Computed values

crystal  case  method  theoretical smallest direct gap [eV]
α-germanium(II) telluride  +3% biaxial strain in the (0001) plane  GW (G0W0@PBE)  0.585